Computed values

crystal	symmetry	system	method	remark	result	expt.
low-density a-InGaZnO4 (ρ = 4.75 g/cm³)	-	In atom (with a share of the trapped electrons; neighbours O at 2.16, 2.19 and 2.23 Å; nearest metal Zn at 2.62 Å; 1.71 Å from the defect) at an O vacancy holding one H (charge -1; as H on metal; the missing O was bonded to 1 In, 1 Ga and 1 Zn; nearest metals In at 1.7 Å, Zn at 1.8 Å, Ga at 2.3 Å, In at 3.7 Å and In at 4.2 Å)	r2SCAN	such values missed their lab check, which had only other elements; a learned potential made the glass; metals trap two of the electrons, and in HSE06 such forms are almost never as stable as charge +1	¹¹⁵In C_Q -417 MHz; asymmetry parameter η of the electric field gradient tensor 0.60	-
HfO2	Pca21	Mg on Hf's site next to a vacancy of O, in its lowest form at each charge	DD-r2SCAN	the supercell may bias an open shell's anisotropy; not checked against measurements	formation energy shift per percent of tensile biaxial (001) strain, q = -1, at E_F = E_V 34 meV/%; strain derivative of the defect formation energy under uniaxial tension along [100], charge state -1, Fermi level at the VBM 42 meV/%	-
low-density non-crystalline SiO2	-	one HF molecule	PBE0-D3(BJ) on r2SCAN+rVV10 geometries	not checked against measurements; the glass is a bond-switching model	energy of solution at the energetically preferred site (w.r.t. the free gas, negative means bound, median of 5 model cells) -0.41 eV	-
the reaction SiHOC(CH3)(CHC(CH3)(O))* → acac* + SiH* on Si-terminated IrSi(011) (axes b < a < c)	-	acac: acetylacetonate	harmonic transition-state theory on r2SCAN+rVV10//rev-vdW-DF2	the same calculation in rev-vdW-DF2 missed its lab check on barriers; a much lower path may exist	log10 of the forward rate constant in s⁻¹ at 200 °C -1.1; log10 of the forward rate constant in s⁻¹ at 300 °C 1.7; log10 of the forward rate constant in s⁻¹ at 400 °C 3.6; log10 of the reverse reaction rate per site in s⁻¹ at unit coverages and 300 °C 8.6	-
amorphous TiO2 with 4.1×10¹⁴ OH/cm²	-	tetrakis(dimethylamido)hafnium adsorbed on a full inhibitor layer of 3-hexyne (bound by hexyne + H* → C6H11*; 2.7 per nm²), 1.46 nm² periodic slab model	transition-state theory on HSE06-D3(BJ)//r2SCAN+rVV10	not checked against measurements; one patch of a glass that a learned potential made; with estimated vibrations	log10 of the molecular desorption rate constant in s⁻¹ at 150 °C 12.3	-
aqueous conversion of [MoO3(C3H2O4)(H2O)]²⁻ (distorted octahedral, singlet, ligand bound by 2 carboxyl O) to [MoO3(C3H2O4)(H2O)]²⁻ (octahedral, singlet, ligand bound by 2 carboxyl O)	-	ligand, in any protonation state: malonate	LC-ωPBE-D3(BJ)/SMD//B3LYP-D4 with no outer waters	not checked against measurements	change in standard Gibbs free energy at 25 °C 7.6 kJ mol⁻¹	-
the gas-phase reaction TaH(NMe2)4 → Ta(NMe2)3 + HNMe2	-	-	r2SCAN-D4//PBE0-D3(BJ)	not checked against measurements	reaction enthalpy at 298 K 240.8 kJ mol⁻¹	-
bare Ru(0001)	-	reaction Ti(NMe2)4 → C8H23N4Ti* + H* (by C-H scission; Ti(NMe2)4 = tetrakis(dimethylamido)titanium) at a full inhibitor layer of butanethiol (bound by BuSH → C4H9S* + ½ H2; 5.7 per nm²), 1.57 nm² cell	rev-vdW-DF2//r2SCAN+rVV10	not checked against measurements; a surface atom is drawn up, over an unknown barrier; from a constrained structure, not a true saddle	ΔE‡ relative to the separated reactants 4.86 eV; activation energy E_a referenced to the adsorbed state 5.38 eV; transition-state energy difference between the inhibited and uninhibited surfaces (inhibited − uninhibited, each at its best site) 7.50 eV	-
Ru at the Σ3 (111)[1-10] symmetric tilt grain boundary (coherent twin) in fcc Cu	-	substituting for Cu, 3.01 solute atoms per nm²	r2SCAN + Landauer transport	this method missed its lab check on pure metals' clean boundaries; the solute hardly binds there; the solute's site lies off the boundary plane; may not be converged	ΔRA relative to the clean boundary 0.43 fΩ m²; area-normalized resistance 0.455 fΩ m²; mean probability of electron backscattering at the interface 33.7 %; ballistic Landauer conductance per unit area 0.7402 ×10¹⁵ S/m²	-
the reaction Rh(acac)2* → Rh(CH3C(O)CC(CH3)O)(acac)* + H* on Al/Rh-terminated RhAl(110)	-	acac: acetylacetonate	r2SCAN+rVV10//rev-vdW-DF2	the same calculation in rev-vdW-DF2 missed its lab check; the barrier may be far too high, as the path may not begin at the reactant's lowest pose	barrier height from the adsorbed reactant to the transition state 1.09 eV	-
diamond cubic Si	Fd-3m	Al on Si's site next to interstitial Ni, charge 0, spin 1/2, about Cs symmetry, nucleus: Ni with 5 Si at 2.31 to 2.38 Å and 1 Al at 2.36 Å, part of the defect and with the most spin	PBEsol on HSE06 geometries	not checked against measurements; rough, as it's sensitive to the k-mesh	nuclear quadrupole coupling constant e²qQ/h of ⁶¹Ni 3.71 MHz	-
B3 aluminium arsenide	-	-	PBEsol (partly with r2SCAN force constants) + Boltzmann transport (3- and 4-phonon and isotope scattering)	only informally compared with measurements	κ_lat(200 K) 122 W/(m·K); κ_lat(300 K) 70.5 W/(m·K); κ_lat(400 K) 48.2 W/(m·K); κ_lat(600 K) 28.2 W/(m·K)	thermal conductivity 84 W/(m K) (sphalerite, 300 K)
amorphous GeO2	-	reaction Ge-O + HF → Ge-F + H-O of one molecule with one Ge-O bond, at one 1.76 Å bond picked for a low transition state, with the attacked Ge bonded to 4 O, and the leaving O to 2 Ge at an angle of 110° to the bond, in the product	r2SCAN+rVV10	a learned potential made the glass; the attacked bond doesn't fully break	leaving-group distance d(Ge–O_lg) at the attacked Ge 1.98 Å; Ge–F distance (attacked atom to the molecule's F) 1.77 Å; distance between the attacking molecule's fluorine and the transferring hydrogen 2.19 Å; O···H distance (leaving atom to transferred atom) 0.98 Å	-
the gas-phase ion-pair formation e⁻ + Co(SiCl3)(CO)2 → Co(SiCl3)(CO)⁻ + CO⁺ + e⁻	-	-	B2GP-PLYP-D3(BJ)//ωB97X-D3(BJ)	not checked against measurements; a ground state's spin is unsure; spin-contaminated	thermodynamic threshold energy at 0 K 12.95 eV	-
Rh(111) surface	-	-	r2SCAN+rVV10	the slab's magnetism may be an artefact	vacuum work function 5.21 eV	-
polar orthorhombic (Pca21) HfO2 with Ca on 6.25% of the cation sites and Mo on 6.25% of the cation sites	-	stress-free, one quasi-random Hf28Ca2Mo2O64 cell	HSE06	-	mean static relative permittivity at constant strain 24.2; κ along the long axis a (static, fixed strain) 19.7; static relative permittivity ε_r along the b axis at constant strain 26.3; low-frequency dielectric constant along [001], the polar axis, at constant strain 26.7	-
m-zirconium(IV) oxide	-	H–Mg defect pair (H_{i}–Mg_{Zr}), ground-state structure at each charge state q	DD-r2SCAN	the pair may not be bound; not checked against measurements	(−1/−3) defect level above the top of the valence band 5.01 eV; pressure coefficient of the (-1/-3) charge transition level with respect to the valence band edge 22 meV/GPa; d[E_C − ε(-1/-3)]/dP -20 meV/GPa	-
amorphous Ga2O3	-	Ga atom (neighbours O at 1.90, 1.90, 1.92 and 1.98 Å; H at 1.67 Å; nearest metal Ga at 2.74 Å; 1.67 Å from the defect) at an O vacancy holding two H (charge 0; as two H on metals; the missing O was bonded to 4 Ga; nearest metals Ga at 1.8 Å, Ga at 2.1 Å, Ga at 2.2 Å, Ga at 2.3 Å and Ga at 3.2 Å)	LAK ΔSCF on r2SCAN geometries	not checked against measurements; a learned potential made the glass	Ga 2p core-level shift (CLS) from the mean Ga binding energy in the pristine film -0.18 eV	-
amorphous Si3N4 with 4.3 NH2 and 4.3 NH per nm²	-	reaction N-H* + Mo(NtBu)2(NMe2)2 → N-Mo(NtBu)2(NMe2)* + HNMe2 (Mo(NtBu)2(NMe2)2 = bis(tert-butylimido)bis(dimethylamido)molybdenum) at a full inhibitor layer of acetic acid (bound by AcOH + NH2* → C2H3O2* + NH3; 4.3 per nm²), 1.16 nm² cell	HSE06-D3(BJ)//r2SCAN+rVV10	not checked against measurements; an unconfirmed saddle; crowded by its periodic images; its edge-sharing tetrahedra may be unusually reactive; one patch of a glass that a learned potential made; the slab has a lower form	activation energy E_a referenced to the adsorbed state 2.40 eV	-
amorphous Al2O3 with 7.2×10¹⁴ OH/cm²	-	reaction O-H* + benzaldehyde → O-(benzaldehyde·H)*, 1.11 nm² periodic slab model	HSE06-D3(BJ)//r2SCAN+rVV10	not checked against measurements; one patch of a glass that a learned potential made; other bonds change too; the path is probably at a poor site; the slab has a lower form	ΔE_rxn (separated reactants → adsorbed products, surface annealed) -1.14 eV	-
H* + BCl* → B* + HCl* on Mo(110)	-	-	RPBE//rev-vdW-DF2	not checked against measurements	ΔE_r (each adsorbed species calculated separately) 1.83 eV	-
perovskite-phase SrHfO3 with 1 gallium and 1 niobium co-substituted for hafnium in every 8 formula units	-	lowest arrangement found, stress-free, space group P-1, pseudocubic axes a ≤ b ≤ c, single domain at 0 K and fixed strain	LDA	not checked against measurements	c-axis relative permittivity between −1 and +1 MV/cm 33.8; change in c-axis polarization from 0 to 1 MV/cm 2.90 μC cm⁻²; c-axis energy storage density (ESD) at 1 MV/cm 1.45 J/cm³	-
gas-phase reaction GaMe2(SH) → GaMe2 + SH	-	-	a collision-limit estimate on ωB97M(2)//PBE0-D3(BJ)	not checked against measurements	log10 of an upper bound on the high-pressure rate constant in s⁻¹ at 200 °C -24.2; log10 of an upper bound on the high-pressure rate constant in s⁻¹ at 300 °C -16.9; log10 of an upper bound on the high-pressure rate constant in s⁻¹ at 400 °C -11.9	-